Calculated properties

With HSE06, we obtain for La2TeI2 [No. 166] (at the r2SCAN equilibrium geometry) (remark: without dispersion, so weakly bound layers or chains may lie too far apart) a ρ₀λ product along a (constant mean free path approximation) of 25.4 ×10⁻¹⁶ Ω m², a c-axis ρ₀λ figure of merit in the constant-mean-free-path approximation of 7720 ×10⁻¹⁶ Ω m² and a resistivity-mean free path product ρλ in the constant-λ approximation (from the orientationally averaged conductivity) of 38.0 ×10⁻¹⁶ Ω m².
Calculations on YCu2Si2 [No. 139] with r2SCAN+SOC (remark: not checked against measurements) yield a ρ₀λ product along a (constant mean free path approximation) of 17.1 ×10⁻¹⁶ Ω m², a c-axis ρ₀λ figure of merit in the constant-mean-free-path approximation of 14.2 ×10⁻¹⁶ Ω m² and a direction-averaged ρ₀λ product (constant mean free path approximation) of 16.0 ×10⁻¹⁶ Ω m².
With PBEsol, we obtain for Li2Sr3 [P42/mnm] (r2SCAN structure) (remark: the structure isn't fully relaxed) a ρ₀λ product along a (constant mean free path approximation) of 35.6 ×10⁻¹⁶ Ω m², a c-axis ρ₀λ figure of merit in the constant-mean-free-path approximation of 35.6 ×10⁻¹⁶ Ω m² and a resistivity-mean free path product ρλ in the constant-λ approximation (from the orientationally averaged conductivity) of 35.6 ×10⁻¹⁶ Ω m².
Calculations on La3TiSb5 [P63/mcm] (r2SCAN structure) with HSE06 (remark: without dispersion, so weakly bound layers or chains may lie too far apart) yield a ρ₀λ product along a (constant mean free path approximation) of 52.6 ×10⁻¹⁶ Ω m², a c-axis ρ₀λ figure of merit in the constant-mean-free-path approximation of 19.2 ×10⁻¹⁶ Ω m² and a resistivity-mean free path product ρλ in the constant-λ approximation (from the orientationally averaged conductivity) of 33.3 ×10⁻¹⁶ Ω m².
Calculations on B2 LaAg (at the r2SCAN equilibrium geometry) with PBEsol (remark: the lattice has imaginary phonons at 295 K in one or more functionals) yield a resistivity–mean free path product, constant-λ approximation of 11.0 ×10⁻¹⁶ Ω m².
With PBEsol, we obtain for L12 MgAg3 [No. 221] (at the r2SCAN equilibrium geometry) a resistivity–mean free path product, constant-λ approximation of 8.67 ×10⁻¹⁶ Ω m².
With LAK, we obtain for LaPdCd2 [No. 63] (structure optimized with r2SCAN, axes chosen so that b > c > a) a ρ₀λ product along a (constant mean free path approximation) of 14.2 ×10⁻¹⁶ Ω m², a product of bulk resistivity and electron mean free path for current along b, with constant mean free path of 42.6 ×10⁻¹⁶ Ω m², a c-axis ρ₀λ figure of merit in the constant-mean-free-path approximation of 26.0 ×10⁻¹⁶ Ω m² and a resistivity-mean free path product ρλ in the constant-λ approximation (from the orientationally averaged conductivity) of 22.7 ×10⁻¹⁶ Ω m².
With r2SCAN+SOC, we obtain for hexagonal Laves phase HfAl2 (at the r2SCAN equilibrium geometry) a ρ₀λ product along a (constant mean free path approximation) of 46.4 ×10⁻¹⁶ Ω m², a c-axis ρ₀λ figure of merit in the constant-mean-free-path approximation of 48.9 ×10⁻¹⁶ Ω m² and a resistivity-mean free path product ρλ in the constant-λ approximation (from the orientationally averaged conductivity) of 47.2 ×10⁻¹⁶ Ω m².
Calculations on B33 HfNi [Cmcm] (r2SCAN structure, axes a < c < b) with LAK yield a ρ₀λ product along a (constant mean free path approximation) of 11.2 ×10⁻¹⁶ Ω m², a product of bulk resistivity and electron mean free path for current along b, with constant mean free path of 14.8 ×10⁻¹⁶ Ω m², a c-axis ρ₀λ figure of merit in the constant-mean-free-path approximation of 17.0 ×10⁻¹⁶ Ω m² and a resistivity-mean free path product ρλ in the constant-λ approximation (from the orientationally averaged conductivity) of 13.9 ×10⁻¹⁶ Ω m².
With r²SCAN, we obtain for LiCu2Ge [No. 225] (remark: not checked against measurements) a resistivity–mean free path product, constant-λ approximation of 9.34 ×10⁻¹⁶ Ω m².
Calculations on MnP-type RhSi with r2SCAN+SOC (remark: not checked against measurements) yield a ρ₀λ product along a (constant mean free path approximation) of 110 ×10⁻¹⁶ Ω m², a product of bulk resistivity and electron mean free path for current along b, with constant mean free path of 16.3 ×10⁻¹⁶ Ω m², a c-axis ρ₀λ figure of merit in the constant-mean-free-path approximation of 31.5 ×10⁻¹⁶ Ω m² and a direction-averaged ρ₀λ product (constant mean free path approximation) of 29.4 ×10⁻¹⁶ Ω m².
Calculations on ZrNi2Al5 [No. 139] (at the r2SCAN equilibrium geometry) with r²SCAN yield a ρ₀λ product along a (constant mean free path approximation) of 13.3 ×10⁻¹⁶ Ω m², a c-axis ρ₀λ figure of merit in the constant-mean-free-path approximation of 34.0 ×10⁻¹⁶ Ω m² and a resistivity-mean free path product ρλ in the constant-λ approximation (from the orientationally averaged conductivity) of 16.7 ×10⁻¹⁶ Ω m².
Calculations on LaNiSn [No. 62] (r2SCAN-optimized geometry with lattice parameters b < c < a) with LAK yield a ρ₀λ product along a (constant mean free path approximation) of 19.7 ×10⁻¹⁶ Ω m², a product of bulk resistivity and electron mean free path for current along b, with constant mean free path of 21.3 ×10⁻¹⁶ Ω m², a c-axis ρ₀λ figure of merit in the constant-mean-free-path approximation of 33.0 ×10⁻¹⁶ Ω m² and a resistivity-mean free path product ρλ in the constant-λ approximation (from the orientationally averaged conductivity) of 23.4 ×10⁻¹⁶ Ω m².
With LAK, we obtain for Mo2Ni6P3 [Pmmn] (r2SCAN structure, axes a < c < b) a ρ₀λ product along a (constant mean free path approximation) of 17.1 ×10⁻¹⁶ Ω m², a product of bulk resistivity and electron mean free path for current along b, with constant mean free path of 29.0 ×10⁻¹⁶ Ω m², a c-axis ρ₀λ figure of merit in the constant-mean-free-path approximation of 24.0 ×10⁻¹⁶ Ω m² and a resistivity-mean free path product ρλ in the constant-λ approximation (from the orientationally averaged conductivity) of 22.3 ×10⁻¹⁶ Ω m².
Calculations on BaAu [No. 62] (r2SCAN-optimized geometry with lattice parameters b < c < a) with LAK yield a ρ₀λ product along a (constant mean free path approximation) of 31.0 ×10⁻¹⁶ Ω m², a product of bulk resistivity and electron mean free path for current along b, with constant mean free path of 22.1 ×10⁻¹⁶ Ω m², a c-axis ρ₀λ figure of merit in the constant-mean-free-path approximation of 28.7 ×10⁻¹⁶ Ω m² and a resistivity-mean free path product ρλ in the constant-λ approximation (from the orientationally averaged conductivity) of 26.7 ×10⁻¹⁶ Ω m².
With PBEsol, we obtain for ordered Mg0.75Hg0.25 [No. 194] (at the r2SCAN equilibrium geometry) a ρ₀λ product along a (constant mean free path approximation) of 15.3 ×10⁻¹⁶ Ω m², a c-axis ρ₀λ figure of merit in the constant-mean-free-path approximation of 23.1 ×10⁻¹⁶ Ω m² and a resistivity-mean free path product ρλ in the constant-λ approximation (from the orientationally averaged conductivity) of 17.2 ×10⁻¹⁶ Ω m².
Calculations on half-Heusler MgCuBi [No. 216] (at the r2SCAN equilibrium geometry) with r²SCAN yield a resistivity–mean free path product, constant-λ approximation of 35.3 ×10⁻¹⁶ Ω m².
Calculations on Pt7Cu [No. 225] with r²SCAN (remark: not checked against measurements) yield a resistivity–mean free path product, constant-λ approximation of 5.04 ×10⁻¹⁶ Ω m².
With r²SCAN, we obtain for C49 HfSi2 [Cmcm] (remark: not checked against measurements) a ρ₀λ product along a (constant mean free path approximation) of 20.2 ×10⁻¹⁶ Ω m², a product of bulk resistivity and electron mean free path for current along b, with constant mean free path of 40.4 ×10⁻¹⁶ Ω m², a c-axis ρ₀λ figure of merit in the constant-mean-free-path approximation of 16.5 ×10⁻¹⁶ Ω m² and a direction-averaged ρ₀λ product (constant mean free path approximation) of 22.3 ×10⁻¹⁶ Ω m².
Calculations on B19 AuCd with r²SCAN (remark: not checked against measurements) yield a ρ₀λ product along a (constant mean free path approximation) of 8.87 ×10⁻¹⁶ Ω m², a product of bulk resistivity and electron mean free path for current along b, with constant mean free path of 9.47 ×10⁻¹⁶ Ω m², a c-axis ρ₀λ figure of merit in the constant-mean-free-path approximation of 9.61 ×10⁻¹⁶ Ω m² and a direction-averaged ρ₀λ product (constant mean free path approximation) of 9.30 ×10⁻¹⁶ Ω m².
Calculations on Nb3Be2 [No. 127] with TASK (remark: not checked against measurements) yield a ρ₀λ product along a (constant mean free path approximation) of 10.8 ×10⁻¹⁶ Ω m², a c-axis ρ₀λ figure of merit in the constant-mean-free-path approximation of 7.56 ×10⁻¹⁶ Ω m² and a direction-averaged ρ₀λ product (constant mean free path approximation) of 9.44 ×10⁻¹⁶ Ω m².
Calculations on CrB-type HfAl with r²SCAN (remark: not checked against measurements) yield a ρ₀λ product along a (constant mean free path approximation) of 7.08 ×10⁻¹⁶ Ω m², a product of bulk resistivity and electron mean free path for current along b, with constant mean free path of 21.3 ×10⁻¹⁶ Ω m², a c-axis ρ₀λ figure of merit in the constant-mean-free-path approximation of 20.0 ×10⁻¹⁶ Ω m² and a direction-averaged ρ₀λ product (constant mean free path approximation) of 12.6 ×10⁻¹⁶ Ω m².
Calculations on LiLaGe2 [No. 62] (r²SCAN meta-GGA geometry, axes labelled c, a, b from longest to shortest) with PBEsol yield a ρ₀λ product along a (constant mean free path approximation) of 51.1 ×10⁻¹⁶ Ω m², a product of bulk resistivity and electron mean free path for current along b, with constant mean free path of 24.4 ×10⁻¹⁶ Ω m², a c-axis ρ₀λ figure of merit in the constant-mean-free-path approximation of 58.3 ×10⁻¹⁶ Ω m² and a resistivity-mean free path product ρλ in the constant-λ approximation (from the orientationally averaged conductivity) of 38.6 ×10⁻¹⁶ Ω m².
With r²SCAN, we obtain for Ca5Au2 [C2/c] (r2SCAN structure, axes b < c < a) a resistivity-mean free path product ρλ in the constant-λ approximation (from the orientationally averaged conductivity) of 22.0 ×10⁻¹⁶ Ω m².
With PBEsol, we obtain for Lu5Sn3 [No. 193] (at the r2SCAN equilibrium geometry) a ρ₀λ product along a (constant mean free path approximation) of 41.9 ×10⁻¹⁶ Ω m², a c-axis ρ₀λ figure of merit in the constant-mean-free-path approximation of 31.3 ×10⁻¹⁶ Ω m² and a resistivity-mean free path product ρλ in the constant-λ approximation (from the orientationally averaged conductivity) of 37.7 ×10⁻¹⁶ Ω m².
Calculations on Mo5Ge3 [No. 140] (at the r2SCAN equilibrium geometry) with HSE06 yield a ρ₀λ product along a (constant mean free path approximation) of 19.5 ×10⁻¹⁶ Ω m², a c-axis ρ₀λ figure of merit in the constant-mean-free-path approximation of 15.5 ×10⁻¹⁶ Ω m² and a resistivity-mean free path product ρλ in the constant-λ approximation (from the orientationally averaged conductivity) of 17.9 ×10⁻¹⁶ Ω m².
Calculations on Li2PtSb [No. 216] (at the r2SCAN equilibrium geometry) with PBEsol yield a resistivity–mean free path product, constant-λ approximation of 11.6 ×10⁻¹⁶ Ω m².
With LAK, we obtain for LuAg4 [I4/m] (r2SCAN structure) a ρ₀λ product along a (constant mean free path approximation) of 16.4 ×10⁻¹⁶ Ω m², a c-axis ρ₀λ figure of merit in the constant-mean-free-path approximation of 14.5 ×10⁻¹⁶ Ω m² and a resistivity-mean free path product ρλ in the constant-λ approximation (from the orientationally averaged conductivity) of 15.7 ×10⁻¹⁶ Ω m².
With HSE06, we obtain for Mo3Pd2N [P4132] (r2SCAN structure) a resistivity–mean free path product, constant-λ approximation of 52.5 ×10⁻¹⁶ Ω m².
Calculations on IrIn3 [No. 136] (at the r2SCAN equilibrium geometry) with HSE06 yield a ρ₀λ product along a (constant mean free path approximation) of 54.0 ×10⁻¹⁶ Ω m², a c-axis ρ₀λ figure of merit in the constant-mean-free-path approximation of 44.4 ×10⁻¹⁶ Ω m² and a resistivity-mean free path product ρλ in the constant-λ approximation (from the orientationally averaged conductivity) of 50.4 ×10⁻¹⁶ Ω m².
Calculations on NbCoSi [Pnma] (r2SCAN structure, axes b < a < c) with r2SCAN+SOC yield a ρ₀λ product along a (constant mean free path approximation) of 65.7 ×10⁻¹⁶ Ω m², a product of bulk resistivity and electron mean free path for current along b, with constant mean free path of 35.9 ×10⁻¹⁶ Ω m², a c-axis ρ₀λ figure of merit in the constant-mean-free-path approximation of 46.8 ×10⁻¹⁶ Ω m² and a resistivity-mean free path product ρλ in the constant-λ approximation (from the orientationally averaged conductivity) of 46.6 ×10⁻¹⁶ Ω m².
With r2SCAN+SOC, we obtain for AuCu3-type ScPd3 (at the r2SCAN equilibrium geometry) a resistivity–mean free path product, constant-λ approximation of 12.1 ×10⁻¹⁶ Ω m².